r2SCAN+rVV10 predicts that the band of the Ge-H stretch of GeH bonded to three Si (one mode per cell) at the reacting site after the step SiH2Cl2(g) → SiHCl2* + H* (at neighbouring atoms of two dimers in one row (bare Ge and bare Ge)) on clean Si(001)-2×1 (2.4 nm² cell) (remark: the product may have lower forms) has a wave number (harmonic) of 2070 cm⁻¹, an anharmonic frequency (Morse estimate) of 1991 cm⁻¹ and a harmonic frequency of the deuterated isotopologue (D replacing H) of 1474 cm⁻¹.